Computed values

r2SCAN with spin–orbit coupling gives Tc2TlLiO8 [No. 12] a valence spin splitting of 0.00 meV, a valence spin splitting coefficient α of 0.00 eV Å, a conduction spin splitting of 0.00 meV and a conduction spin splitting coefficient α of 0.00 eV Å.
r2SCAN with spin–orbit coupling predicts that TlHg2F [No. 59] has a valence spin splitting of 0.00 meV, a valence spin splitting coefficient α of 0.00 eV Å, a conduction spin splitting of 0.00 meV and a conduction spin splitting coefficient α of 0.00 eV Å.
r2SCAN with spin–orbit coupling gives Mg(ClO4)2·4H2O [C2/m] a valence spin splitting of 0.00 meV, a valence spin splitting coefficient α of 0.00 eV Å, a conduction spin splitting of 0.00 meV and a conduction spin splitting coefficient α of 0.00 eV Å.
r2SCAN with spin–orbit coupling predicts that BiY3S6 [No. 11] has a valence spin splitting of 0.00 meV, a valence spin splitting coefficient α of 0.00 eV Å, a conduction spin splitting of 0.00 meV and a conduction spin splitting coefficient α of 0.00 eV Å.
r2SCAN with spin–orbit coupling gives Na2Pb2(CO3)3 [Amm2] a valence spin splitting of 0.00 meV, a valence spin splitting coefficient α of 0.10 eV Å, a conduction spin splitting of 91 meV and a conduction spin splitting coefficient α of 0.58 eV Å.
r2SCAN with spin–orbit coupling predicts that barium copper sulfur fluoride [No. 129] has a valence spin splitting of 0.00 meV, a valence spin splitting coefficient α of 0.00 eV Å, a conduction spin splitting of 0.00 meV and a conduction spin splitting coefficient α of 0.00 eV Å.
r2SCAN with spin–orbit coupling gives Ra3In2MoO9 [P-3m1] a valence spin splitting of 0.00 meV, a valence spin splitting coefficient α of 0.00 eV Å, a conduction spin splitting of 0.00 meV and a conduction spin splitting coefficient α of 0.00 eV Å.
r2SCAN with spin–orbit coupling gives NbON [P21/m] a valence spin splitting of 0.00 meV, a valence spin splitting coefficient α of 0.00 eV Å, a conduction spin splitting of 0.00 meV and a conduction spin splitting coefficient α of 0.00 eV Å.
r2SCAN with spin–orbit coupling gives C11H11ClNO5Re [No. 7] a valence spin splitting of 4 meV and a conduction spin splitting of 0.00 meV.
r2SCAN with spin–orbit coupling predicts that N8H8NaRhO12 [No. 202] has a valence spin splitting of 0.00 meV, a valence spin splitting coefficient α of 0.00 eV Å, a conduction spin splitting of 0.00 meV and a conduction spin splitting coefficient α of 0.00 eV Å.
r2SCAN with spin–orbit coupling predicts that ScBiNa2O4 [No. 10] has a valence spin splitting of 0.00 meV, a valence spin splitting coefficient α of 0.00 eV Å, a conduction spin splitting of 0.00 meV and a conduction spin splitting coefficient α of 0.00 eV Å.
r2SCAN with spin–orbit coupling predicts that double perovskite Ba2MgWO6 [Fm-3m] has a valence spin splitting of 0.00 meV, a valence spin splitting coefficient α of 0.00 eV Å, a conduction spin splitting of 0.00 meV and a conduction spin splitting coefficient α of 0.00 eV Å.
r2SCAN with spin–orbit coupling predicts that CeSrK2Te4 [No. 10] has a valence spin splitting of 0.00 meV, a valence spin splitting coefficient α of 0.00 eV Å, a conduction spin splitting of 0.00 meV and a conduction spin splitting coefficient α of 0.00 eV Å.
r2SCAN with spin–orbit coupling predicts that FrLu3F10 [P3m1] has a valence spin splitting of 11 meV and a conduction spin splitting of 0.00 meV.
r2SCAN with spin–orbit coupling predicts that BiNaSe2 [No. 166] has a valence spin splitting of 0.00 meV, a valence spin splitting coefficient α of 0.00 eV Å, a conduction spin splitting of 0.00 meV and a conduction spin splitting coefficient α of 0.00 eV Å.
r2SCAN with spin–orbit coupling predicts that Tl4NaCl5 [No. 12] has a valence spin splitting of 0.00 meV, a valence spin splitting coefficient α of 0.00 eV Å, a conduction spin splitting of 0.00 meV and a conduction spin splitting coefficient α of 0.00 eV Å.
r2SCAN with spin–orbit coupling predicts that langbeinite-type Zr2Ba2Si3O12 has a valence spin splitting of 6 meV and a conduction spin splitting of 0.00 meV.
r2SCAN with spin–orbit coupling predicts that PtBa4O6 [No. 167] has a valence spin splitting of 0.00 meV, a valence spin splitting coefficient α of 0.00 eV Å, a conduction spin splitting of 0.00 meV and a conduction spin splitting coefficient α of 0.00 eV Å.
r2SCAN with spin–orbit coupling predicts that C4H5N2O3P [No. 14] has a valence spin splitting of 0.00 meV, a valence spin splitting coefficient α of 0.00 eV Å, a conduction spin splitting of 0.00 meV and a conduction spin splitting coefficient α of 0.00 eV Å.
r2SCAN with spin–orbit coupling gives Rb5FrF6 [No. 12] a valence spin splitting of 0.00 meV, a valence spin splitting coefficient α of 0.00 eV Å, a conduction spin splitting of 0.00 meV and a conduction spin splitting coefficient α of 0.00 eV Å.
r2SCAN with spin–orbit coupling predicts that ZnSrSbBr [No. 166] has a valence spin splitting of 0.00 meV, a valence spin splitting coefficient α of 0.00 eV Å, a conduction spin splitting of 0.00 meV and a conduction spin splitting coefficient α of 0.00 eV Å.
r2SCAN with spin–orbit coupling predicts that RhYLa2O6 [No. 14] has a valence spin splitting of 0.00 meV, a valence spin splitting coefficient α of 0.00 eV Å, a conduction spin splitting of 0.00 meV and a conduction spin splitting coefficient α of 0.00 eV Å.
r2SCAN with spin–orbit coupling predicts that C17H12F12N12 [No. 82] has a valence spin splitting of 0.00 meV and a conduction spin splitting of 0.00 meV.
r2SCAN with spin–orbit coupling gives Sb6O15S2 [No. 37] a valence spin splitting of 0.00 meV, a conduction spin splitting of 0.00 meV and a conduction spin splitting coefficient α of 0.05 eV Å.